DFT results

Within r2SCAN+rVV10, a (001) superlattice of perovskite SrTiO3 and BaTiO3 (2 and 2 cation planes in turn, stress-free, space group Cm) (remark: not checked against measurements) is found to have an effective coordination number (ECoN) of Ba of 11.9, a maximum displacement d_max of Ba from its ideal site of 0.11 Å, an average bond length d_av of Ti of 1.953 Å, a shortest bond distance involving titanium of 1.850 Å, an effective coordination number (ECoN) of Ti of 5.6 and a maximum displacement d_max of Ti from its ideal site of 0.20 Å.
Within rev-vdW-DF2//r2SCAN+rVV10, C₂H₆ on α-cristobalite SiO₂ (101) with 4.9 CH₃ groups bonded to Si per square nanometre (molecular adsorption, coverage 0.61 nm⁻²) (remark: not checked against measurements) is found to have a ΔE_ads (negative means binding) of -0.19 eV.
Within harmonic transition-state theory on optB88-vdW//rev-vdW-DF2, the decomposition of adsorbed Ti(CH₃C(CH₂)CH₃)Br₃ to adsorbed TiBr₃ and CH₃C(CH₂)CH₃ on the aluminum-terminated (110) surface of γ-TiAl (remark: the same calculation in rev-vdW-DF2 missed its lab check on barriers; the barrier may be far too high, as the path may not begin at the reactant's lowest pose; no saddle, as the path falls straight to the products) is found to have a lg(k_fwd/s⁻¹) at 200 °C of 11.0, a lg(k_fwd/s⁻¹) at 300 °C of 11.6, a lg(k_fwd/s⁻¹) at 400 °C of 12.0 and a log10 of the reverse rate constant in s⁻¹ at 300 °C, per site at unit coverages of 8.4.
Within transition-state theory on r2SCAN+rVV10, Rh/W(110), single adatom at a close-packed step (remark: this method missed its lab check on barriers; the slab's magnetism may be an artefact) is found to have a terrace hopping rate per path at 25 °C of 0.011 s⁻¹, a terrace hopping rate per path at 100 °C of 7.6 s⁻¹, a terrace hopping rate per path at 250 °C of 13000 s⁻¹ and a terrace hopping rate per path at 400 °C of 840000 s⁻¹.
An ordered monolayer of the phosphonic acid C8H19O3P (R-PO(OH)2 → RPO3H* + H*, R = octyl, H* on a surface anion) on bare monoclinic ZrO2(-111) (2.25 molecules per nm², 1 per cell) was studied in rev-vdW-DF2 (remark: this kind of calculation missed its lab check; protons moved, so the layer isn't quite the equation's product), where its coating thickness t (highest atom of the surface before coating to highest atom of the monolayer, H ignored) equals 6.4 Å.
The I3 (T2) fault on the (0001) plane of ZnS (zinc sulfide) in P6₃mc, hexagonal (image separation of 50 Å) was studied in HSE06 on r2SCAN geometries, where its calculated band gap of the unfaulted crystal equals 3.443 eV.
GaAs (F-43m) with Bi on 6.25% of the As sites (1.4×10²¹ cm⁻³) (periodic array of neutral dopants, at the undoped r2SCAN lattice, no spin-orbit coupling) was studied in LAK on r2SCAN geometries (remark: not checked against measurements), where its change in VBM energy due to doping, with the host atom cores as reference equals 0.169 eV, its Bloch character retained by the valence band edge equals 91 %, its VBM weight on Bi equals 12 %, its conduction-band shift ΔE_c relative to the undoped crystal, aligned at the host cores equals 0.026 eV, its retained spectral weight at the conduction band minimum (CBM) equals 93 % and its projection of the CBM state onto Bi equals 1.8 %.
(La, P) co-doped monoclinic Hf₀.₅Zr₀.₅O₂ (P21/c) with 6.25% La and 6.25% P on the cation sites (cell and ions relaxed to zero stress, single Hf₁₄Zr₁₄La₂P₂O₆₄ SQS cell) was studied in r2SCAN+rVV10, where its average Z*_Born(La) equals 4.31 e, its average Z*_Born(Hf) equals 5.15 e, its average Z*_Born(Zr) equals 5.24 e, its average Z*_Born(P) equals 4.08 e and its average Z*_Born(O) equals -2.53 e.
Within PBEsol ΔSCF on HSE06 geometries, an O atom (bonded to 2 Si at 1.62 to 1.69 Å with an angle of 140°; 3.4 Å from the defect's centre; 1.0 Å into the amorphous SiO2 from the Si0.75Ge0.25/SiO2 interface at the channel's upper face) at a Si dangling bond (backed by two Si and one Ge) (charge -1; 0.1 Å into the Si0.75Ge0.25 from the Si0.75Ge0.25/SiO2 interface at the channel's upper face) in a stack of HfO2/SiO2 on Si0.75Ge0.25(001) strained to Si (remark: atoms' shifts narrowly missed their lab check; one small model of the interface; the alloy is an ordered stand-in) is found to have a ΔBE (O 1s, same atom, with defect minus without) of -0.43 eV, an initial-state component of the O 1s CLS vs. the same atom in the defect-free cell of -0.44 eV and an O 1s ΔBE, final-state part (with defect minus without, same atom) of 0.01 eV.
An O atom (bonded to 1 In, 1 Ga and 1 Zn; 3.15 Å from the defect) at interstitial H (charge -1; as H on metal; nearest metals Ga at 1.6 Å, In at 1.9 Å, Ga at 2.7 Å, Zn at 3.1 Å and Ga at 3.2 Å) in amorphous mixed oxide of indium, gallium and zinc in the atomic proportions 2:2:1 was studied in LAK on r2SCAN geometries (remark: such values missed their lab check; a learned potential made the glass; usually not the lowest form at this charge), where its ¹⁷O NMR quadrupolar coupling parameter C_Q equals 4.18 MHz.
The reaction PH2C(CH3)3(g) → PHC(CH3)3* + H* (dissociative adsorption) at neighbouring atoms of two dimers in one row (bare Si and bare Si) on clean silicon (001) surface with a 2×1 reconstruction (cell cross-section 2.36 nm² parallel to the surface) was studied in r2SCAN+rVV10 (remark: not checked against measurements), where its E_ads before reaction (negative = bound) equals -1.82 eV.
The band of the O-H stretch of hydrogen-bonded OH bonded to two Al (the highest in wavenumber of 4 such; one mode per cell) at the reacting site before the step O-H* + O-MoF5* → (O)2MoF4* + HF (earlier: MoF6 binds at O-H and loses F as HF) on hydroxylated α-Al2O3(0001), with 15.3 bridging OH per nm² (1.4 nm² cell) was studied in PBEsol (remark: not checked against measurements), where its I_IR per cell (E ⊥ surface) equals 85 km/mol.